Calculations on an O atom (bonded to 4 In; to 3 In without the defect; 3.80 Å from the defect) at an O vacancy with one H 2.1 Å away (charge -1; as H on metal; the missing O was bonded to 3 In and 1 Zn; the metals nearest to the vacant site are In at 1.6 Å, In at 1.8 Å, Zn at 2.4 Å, In at 2.8 Å and In at 3.5 Å) in non-crystalline In–Ga–Zn oxide with [In]:[Ga]:[Zn] = 10:1:1 with HSE06 on r2SCAN geometries (remark: such values missed their lab check; a learned potential made the glass; it may ionize in a larger cell; metals trap two of the electrons, and in HSE06 such forms are almost never as stable as charge +1) yield a ¹⁷O NMR quadrupolar coupling parameter C_Q of 2.85 MHz.
Calculations on an O atom (bonded to 1 In and 2 Ga; 3.53 Å from the defect) at an O vacancy (charge +2; the missing O was bonded to 1 In and 2 Ga; nearest metals Ga at 2.0 Å, Ga at 2.3 Å, In at 2.5 Å, Ga at 2.9 Å and Ga at 3.1 Å) in amorphous indium gallium oxide with an atomic In:Ga ratio of 1:2 with LAK on r2SCAN geometries (remark: such values missed their lab check; a learned potential made the glass) yield a ¹⁷O NMR quadrupolar coupling parameter C_Q of 4.30 MHz.
With LAK on r2SCAN geometries, we obtain for an O atom (bonded to 2 In and 1 Ga; to 2 In and 2 Ga without the defect; 3.08 Å from the defect) at an O vacancy holding one H (charge -1; as H on metal; the missing O was bonded to 1 In, 2 Ga and 1 Zn; nearest metals Ga at 1.8 Å, In at 1.9 Å, Ga at 2.3 Å, Zn at 2.3 Å and Ga at 3.5 Å) in amorphous In-Ga-Zn oxide (In:Ga:Zn = 3:2:1) (remark: such values missed their lab check; a learned potential made the glass; metals trap two of the electrons, and in HSE06 such forms are almost never as stable as charge +1) a ¹⁷O NMR quadrupolar coupling parameter C_Q of 1.45 MHz.
Calculations on an O atom (bonded to 3 In and 1 Ga; 2.88 Å from the defect) at an O vacancy (charge 0; the missing O was bonded to 3 In; nearest metals In at 1.7 Å, In at 1.9 Å, In at 2.0 Å, In at 3.6 Å and Zn at 3.7 Å) in amorphous In-Ga-Zn oxide (In:Ga:Zn = 3:1:1) with HSE06 on r2SCAN geometries (remark: such values missed their lab check; a learned potential made the glass) yield a ¹⁷O NMR quadrupolar coupling parameter C_Q of 3.63 MHz.
With LAK on r2SCAN geometries, we obtain for an O atom (bonded to 2 In and 1 Ga; 3.63 Å from the defect) at an O vacancy (charge 0; the missing O was bonded to 1 In and 2 Ga; nearest metals Ga at 1.3 Å, Ga at 1.8 Å, In at 2.4 Å, Ga at 3.3 Å and Ga at 3.6 Å) in amorphous indium gallium oxide with an atomic In:Ga ratio of 1:5 (remark: such values missed their lab check; a learned potential made the glass) a ¹⁷O NMR quadrupolar coupling parameter C_Q of 6.02 MHz.
Calculations on an O atom (of a hydroxyl; neighbours In at 2.19 Å (which has 6 O), In at 2.24 Å (6 O), In at 2.48 Å (6 O); H at 0.979 Å; 0.98 Å from the defect) at interstitial H (charge +1; as a hydroxyl; nearest metals In at 2.5 Å, In at 2.7 Å, In at 2.9 Å, In at 3.0 Å and In at 3.1 Å) in amorphous indium gallium oxide with an atomic In:Ga ratio of 3:1 with r2SCAN (remark: such values missed their lab check; a learned potential made the glass) yield a ¹⁷O NMR quadrupolar coupling parameter C_Q of -5.78 MHz and an EFG tensor asymmetry of 0.63.
Calculations on an O atom (of a hydroxyl; neighbours Ga at 1.90 Å (which has 4 O), Zn at 2.03 Å (4 O), Zn at 2.15 Å (5 O); H at 1.022 Å; 1.02 Å from the defect) at interstitial H (charge -1; as a hydroxyl; nearest metals Ga at 2.3 Å, Zn at 2.4 Å, Zn at 2.5 Å, Zn at 2.6 Å and In at 2.6 Å) in amorphous InGaZnO4 (cooled at 3 K/ps) with LAK on r2SCAN geometries (remark: such values missed their lab check; a learned potential made the glass; it may ionize in a larger cell; metals trap two of the electrons, and in HSE06 such forms are almost never as stable as charge +1; the sign means little, as η is near 1) yield a ¹⁷O NMR quadrupolar coupling parameter C_Q of -4.00 MHz and an EFG tensor asymmetry of 0.96.
With LAK on r2SCAN geometries, we obtain for an O atom (bonded to 3 Ga; to 4 Ga without the defect; 3.93 Å from the defect) at interstitial H (charge -1; as a hydroxyl; nearest metals Ga at 2.4 Å, Ga at 2.5 Å, Ga at 2.7 Å, Ga at 3.3 Å and Ga at 3.3 Å) in amorphous Ga2O3 (remark: such values missed their lab check; a learned potential made the glass; metals trap two of the electrons; includes a lasting rearrangement of the glass) a ¹⁷O NMR quadrupolar coupling parameter C_Q of 3.72 MHz.